Computed values

Compound; Symmetry; Functional; Result
C2H6Cl4STe; P21/c; r²SCAN+rVV10; "mean Bader charge (C) -0.16 e; mean Bader charge (H) 0.09 e; mean Bader charge (Te) 1.76 e; mean Bader charge (S) 0.06 e; mean Bader charge (Cl) -0.51 e"
ZrMnSb2; P-3m1; r2SCAN; "interband ε2 (0.5 eV) 12; interband ε2 (0.75 eV) 14; interband ε2 (1 eV) 24; interband ε2 (1.25 eV) 20; interband ε2 (1.5 eV) 17; interband ε2 (2 eV) 16"
C13H9BF2N2S; Cc; r²SCAN+rVV10; "electron density of states mass 4.8 m_e; effective density of conduction states at 300 K 2.6e+20 per cm³; distance to the next conduction band 0.18 eV; hole mass 9.1 m_e; hole density of states mass 9.6 m_e; effective density of valence states at 300 K 7.5e+20 per cm³"
UAuSb2; P4/nmm; r2SCAN; computed band gap 0.00 eV
Ca2LaSnO; P4/mmm; r2SCAN; "nearest neighbours (Ca–O) 2.43 Å; nearest neighbours (La–O) 2.51 Å; nearest neighbours (La–Sn) 3.44 Å"
thiospinel MnCr2S4; -; r2SCAN; "bulk over shear modulus 2.38; longitudinal sound speed 6.10 km/s; transverse sound speed 3.16 km/s; mean sound speed 3.54 km/s; Debye temperature 399 K; minimum lattice thermal conductivity 0.99 W/(m K)"
ErCu4Au; F-43m; r2SCAN; "wavelength (dip in reflectance) 630 nm; reflectance (dip in reflectance) 39 %"
RbCrMoF6; C2/c; r²SCAN+U; volume 18.2 Å³/atom
PrNiGa2; Cmmm; r2SCAN; "unscreened plasma energy of free electrons 4.44 eV; least unscreened plasma energy over polarisations 2.34 eV; lowest plasmon 13.51 eV; plasmonic quality −ε1/ε2 at 633 nm 0.15; sunlight absorbed by an opaque piece 44 %; daylight through a 10 nm film 36 %"
Sr6Au2N; P21/c; r2SCAN; "mean Bader charge (Sr) 1.17 e; mean Bader charge (Au) -2.47 e; mean Bader charge (N) -2.06 e"
ScHfZrCu; P4mm; r2SCAN; "states at Fermi level with spin-orbit coupling 0.99 per eV per atom; cohesive energy with spin-orbit coupling 4.98 eV/atom"
YMg2Ru; Cmcm; r2SCAN; formation energy -0.15 eV/atom
NiSn2F6; C2/c; r²SCAN+U; mean spins with what they induce (Ni) 2 μB
Y2PtAu; Amm2; r2SCAN; states at Fermi level with spin-orbit coupling 0.54 per eV per atom
Hf4NbC4; I4/m; r2SCAN; "mean Bader charge (Hf) 1.85 e; mean Bader charge (Nb) 1.10 e; mean Bader charge (C) -2.12 e"
Yb8Si11; Imm2; r2SCAN; "mean Bader charge (Yb) 1.33 e; mean Bader charge (Si) -0.97 e"
SrCaNi3; P3m1; r2SCAN; "Curie temperature 100 K; mean field temperature 143 K; Curie Weiss temperature 142 K; magnon bandwidth 316 meV"
La2IrGa3; Fmmm; r2SCAN; "electrons per atom (filled shells, Ga 4s) 1.1; band centre from the Fermi level (filled shells, Ga 4s) -6.53 eV; electrons per atom (filled shells, Ga 4p) 2.2; band centre from the Fermi level (filled shells, Ga 4p) -2.37 eV"
IrPd2In4; I4/mmm; r2SCAN; states at Fermi level with spin-orbit coupling 0.58 per eV per atom
YHfCo4; F-43m; r2SCAN; "magnetisation 0.51 T; spin polarisation at Fermi level -28 %"
SrCo(CO3)2; P-1; r²SCAN+U; bulk modulus 94 GPa
BaAu2In; Pnma; r2SCAN; "absorption of a small sphere in water (400 to 700 nm) 22 μm²/μm³; absorption of a small sphere in water (700 to 1350 nm) 6.0 μm²/μm³"
Cs2Er2HfTe6; C2/m; r²SCAN+rVV10; "nearest neighbours (Hf–Te) 2.91 Å; nearest neighbours (Er–Te) 3.04 Å; nearest neighbours (Cs–Te) 3.75 Å"
NiAgZn2; P4/mmm; r2SCAN; "plasma frequency 7.55 eV; rms Fermi velocity 9.69 ×10⁵ m/s; resistivity times mean free path 9.02 ×10⁻¹⁶ Ω m²; lowest plasma frequency 6.99 eV; highest plasma frequency 8.55 eV; resistivity times mean free path along best axis 7.91 ×10⁻¹⁶ Ω m²"